DFT results

## Ac$_2$MnFeO$_6$ in P$\bar{1}$, triclinic, transition: Curie
PBE+U linear response, mean field results
mean-field Curie temperature from linear-response theory: 589 K

## CsCoFeO$_4$ in I$\bar{4}$, tetragonal, transition: Curie
r2SCAN linear response, mean field results
mean-field Curie temperature from linear-response theory: 2413 K

## FeCo2Be in Fm-3m, transition: Curie
PBE linear response, mean field results
mean-field Curie temperature from linear-response theory: 1283 K

## CuCoMn2Se4 in I-4, tetragonal, transition: Curie
r2SCAN linear response, mean field results
mean-field Curie temperature from linear-response theory: 667 K

## Sr2FeTiO6 in P4/mmm, transition: Curie
PBE+U linear response, mean field results
mean-field Curie temperature from linear-response theory: 649 K

## Fe$_2$IrSi in P4/nmm, tetragonal, transition: Curie
PBE linear response, mean field results
mean-field Curie temperature from linear-response theory: 1723 K

## rutile CrO2 in P42/mnm, transition: Curie
r2SCAN linear response, mean field results
mean-field Curie temperature from linear-response theory: 1053 K

## Fe$_7$P in Im$\bar{3}$m, cubic, transition: Curie
PBE linear response, mean field results
mean-field Curie temperature from linear-response theory: 985 K

## MnCo$_3$C in Pm$\bar{3}$m, cubic, transition: Curie
PBE linear response, mean field results
mean-field Curie temperature from linear-response theory: 688 K

## Cs$_8$Mn$_2$S$_9$ in P1, triclinic, transition: Curie
r2SCAN linear response, mean field results
mean-field Curie temperature from linear-response theory: 588 K

## YCo$_5$ in Cmmm, orthorhombic, transition: Curie
PBE linear response, mean field results
mean-field Curie temperature from linear-response theory: 1479 K

## TiMnCuBe$_3$ in R3m, rhombohedral, transition: Curie
r2SCAN linear response results
mean-field Curie temperature from linear-response theory: 1555 K
Weiss constant θ from linear-response J$_{ij}$: 1555 K
linear-response magnon bandwidth W: 504 meV
spin wave stiffness coefficient calculated by the linear-response method: 1906 meV Å²

## Co$_3$H in P6$_3$22, hexagonal, transition: Curie
PBE linear response, mean field results
mean-field Curie temperature from linear-response theory: 1959 K

## hexagonal MnAs, transition: Curie
r2SCAN linear response, mean field results
mean-field Curie temperature from linear-response theory: 783 K

## Fe3Rh in Fm-3m, transition: Curie
PBE linear response, mean field results
mean-field Curie temperature from linear-response theory: 1527 K

## Fe$_3$O$_4$ in Imma, orthorhombic, transition: Curie
PBE+U linear response, mean field results
mean-field Curie temperature from linear-response theory: 849 K